Simulation summary

At the r2SCAN+U level, manganese trichloride (space group #70) shows a density of 2.74 g/cm^3 and an energy relative to competing phases of -19 meV/atom.

According to r2SCAN+U, Li3Fe(PO4)2 (space group C2/m) has a calculated VBM–CBM gap of 2.35 eV.

At the r²SCAN level, Pt2TlS3 (space group #164) shows a r2SCAN high-frequency relative permittivity of 14.55.

At the r²SCAN level, Ba6Au2Pb (space group Immm) shows a density of 6.20 g/cm^3, an energy relative to competing phases of 38 meV/atom, a cohesive energy Ec of 3.01 eV atom⁻¹ and a DOS at the Fermi level of 0.89 per eV per atom.

At the r2SCAN+U level, RbCuFeF7 (space group P21/c) shows a density of 4.05 g/cm^3 and an energy relative to competing phases of -2 meV/atom.

According to GW (G0W0@r2SCAN), Na(HF)2F·H2O (space group #9) (start: r²SCAN) has a calculated VBM–CBM gap of 11.21 eV.

At the r²SCAN level, Al4ZrC4 (space group #160) shows a density of 3.86 g/cm^3, an energy relative to competing phases of 101 meV/atom, a cohesive energy Ec of 5.92 eV atom⁻¹ and a DOS at the Fermi level of 0.26 per eV per atom.

At the r²SCAN level, RuTlO3 (space group #167) shows an E_f of -1.05 eV atom⁻¹.

At the r2SCAN+U level, Fe2Rb2O5 (space group #12) shows a density of 4.46 g/cm^3 and an energy relative to competing phases of 88 meV/atom.

At the diffusion Monte Carlo on cohesion (with LDA's fixed nodes) level, Be2MgAs2 (space group #164) shows a diffusion Monte Carlo cohesive energy of 3.25 eV atom⁻¹.

At the r2SCAN+rVV10 level, lithium zinc thiophosphate (space group #82) shows a density of 2.63 g/cm^3, an energy relative to competing phases of -2 meV/atom and a cohesive energy Ec of 3.52 eV atom⁻¹.

At the r²SCAN level, AlBePd2 (space group #4) shows a calculated VBM–CBM gap of 0.00 eV.